Crystal; Case; Functional; Remark; Energy of the initial state with respect to the neutral site plus free NH3 [eV]
normal Ga-O bond near the interface of a-SiO2 on beta-Ga2O3(-201); 0.0 Å into the β-Ga2O3 from interface 1, total charge 0, reaction: Ga-O + NH3 → Ga-NH2 + H-O; HISS; "one path at one site in one model; an end point may not be fully relaxed; the path dips below its start; not checked against measurements"; 0.18